PBEsol gives the TiFeSi(010) surface (No. 62) (film 5.8 angstroms in thickness) a work function of 4.65 eV.
PET-OMAD-S (machine-learned potential) gives a V_Mo⁰ center (next to 6 C) in CrMoCN (No. 164) (32-site supercell, all Δμ = 0 relative to the elemental phases) a formation energy of 4.53 eV.
PBEsol predicts that the CuAlSTe(010) surface (No. 9) (film 11.9 angstroms in thickness) has an ionization potential of 5.27 eV.
HSE12s gives the MoNiCu₂(110) surface (No. 99) (film 7.3 angstroms in thickness) a calculated band gap of 0.00 eV.
WC gives the magnesium hafnate(101̄1) surface (No. 148) (film 8.7 angstroms in thickness) (remark: doubtful: it includes the strain energy of another functional's geometry) a surface energy of 1.72 J/m².
PBEsol gives a V_Pd⁰ center (site 5 of 5) in Pd₁₂In₃Sn (No. 123) (32-atom host supercell) a density of states within about 0.4 eV of the Fermi level of 0.689 states/eV per atom.
HSE06 predicts that a neutral Hg vacancy (next to 1 Se and 3 Te) in CdHg3Se2Te2 (R3m) (32-atom cell) has a calculated gap between filled and empty levels of 0.000 eV.
r2SCAN gives WC-type HfS (P-6m2) a density of states within about 0.4 eV of the Fermi level of 0.087 states/eV per atom.
HSE06 gives a V_O⁰ center (site 1 of 3) in SrHfP₂O₈ (No. 12) (36-site supercell, all Δμ = 0 relative to the elemental phases) a formation energy of 4.80 eV.
r2SCAN gives the (10-10) surface of Ta2Nb (P-3m1) (8.0 Å film) a surface energy of 2.87 J/m².
HSE06 gives a V_Ni⁰ center (site 1 of 3) in Ru₂CoNi₃Al₆ (No. 156) (36-site supercell, all Δμ = 0 relative to the elemental phases) (remark: doubtful: it includes the strain energy of another functional's geometry) a formation energy of 0.77 eV.
optB88-vdW gives an In_Si center (4-fold site) in Ca₂Rh₄AlSi₃ (No. 21) (on 1 of 9 sublattice sites) (remark: doubtful: it includes the strain energy of another functional's geometry) a substitution energy of 0.69 eV.
PBEsol gives an Agᵢ⁰ center in AgSnBi (No. 166) (24-atom host supercell) a density of states within about 0.4 eV of the Fermi level of 0.346 states/eV per atom.
LDA gives Ni₃Cu (No. 123) a net magnetic moment of 0.38 μB per atom.
r2SCAN+rVV10 predicts that a Ga_Ni center (next to 2 Ag, 4 Cu, 4 Ni and 2 Sn) in Ni₈AgCu₄Sn₃ (No. 47) (on 1 of 16 sublattice sites) has a density of states within about 0.4 eV of the Fermi level of 0.464 states/eV per atom.
r2SCAN gives a Sn_Sb center (4-fold site) in Y₂Ni₄GeSb₃ (No. 115) (on 1 of 12 sublattice sites) a lattice constant a of 4.254 Å, a lattice constant c of 10.06 Å, a mean distance from the doped site to its 4 nearest neighbours of 2.475 Å and a change in volume per atom of -0.224 %.
LDA predicts that BaMg₂PNO₈ (No. 143) (remark: doubtful: the cell and its end members may not have kept one structure) has an energy of mixing from BaMg2P2O8 and BaMg2N2O8 in the P-3 structure of 14.67 meV/atom.
r2SCAN predicts that a Cu_Al⁰ center in Pt₃CuAl₂ (No. 123) (24-atom host supercell) has a mean outward shift of the defect site's first shell of neighbours of 0.011 Å and a largest shift of a host atom of 0.034 Å.
r2SCAN+D3(BJ) gives a V_I⁰ center (site 3 of 3) in Y₂I₃ (No. 12) (30-atom host supercell) a mean outward shift of the defect site's first shell of neighbours of -0.023 Å and a largest shift of a host atom of 0.100 Å.
r2SCAN gives an In_Sn center (site 2 of 2) in Zr₂Sn₃S₁₀ (No. 164) (on 1 of 9 sublattice sites) a net spin moment of the cell of 1 μB and a largest spin moment on one atom of 0.134 μB.
mBEEF gives the ScCrAs₂(112̄0) surface (No. 166) (film 5.6 angstroms in thickness) a density of states within about 0.2 eV of the Fermi level of 0.557 states/eV per atom, a spin polarisation near the Fermi level of 71.03 % and a largest spin moment on one atom of 3.567 μB.
BEEF-vdW predicts that the (100) surface of CoGaGe (P4/nmm) (9.8 Å film) has a calculated band gap of 0.00 eV.
r2SCAN predicts that CaScS2 (R-3m) has a lattice constant a of 3.807 Å and a lattice constant c of 19.08 Å.
MACE-MPA-0 (machine-learned potential) gives the B1 uranium monoarsenide(001) surface (film 17.1 angstroms in thickness) a surface energy of 0.94 J/m².
PBEsol gives a F_O center in Sr₃CaIrO₆ (No. 167) (on 1 of 24 sublattice sites) a net spin moment of the cell of 2.972 μB and a largest spin moment on one atom of 0.428 μB.
WC predicts that the Ta₄Rh₅In(110) surface (No. 123) (film 6.1 angstroms in thickness) has a work function of 4.30 eV.
HISS gives the (001) surface of InCrO3 (Pnma) (10.3 Å film) (remark: not the ground state) an ionization potential of 7.04 eV.
HSE06 gives the La₃In₂Ga₂(010) surface (No. 12) (film 4.1 angstroms in thickness) a density of states within about 0.2 eV of the Fermi level of 0.896 states/eV per atom.
PET-OMat-S (machine-learned potential) gives the trisodium bismuthide(101̄0) surface (No. 165) (film 13.5 angstroms in thickness) a surface energy of 0.31 J/m².
r2SCAN gives DyAl2Si2 (P-3m1) (remark: not the ground state) a calculated band gap of 0.00 eV.
HSE06 gives an In_Pd center in CaPdSi (No. 14) (on 1 of 8 sublattice sites) a substitution energy of 1.92 eV.
PBEsol predicts that CdHg3Te4 (I-42m) has an elastic constant C44 of 20.47 GPa, a Poisson's ratio (Hill average) of 0.349, a longitudinal speed of sound in a polycrystal of 2.869 km/s, a transverse speed of sound in a polycrystal of 1.383 km/s and an elastic Debye temperature of 142.1 K.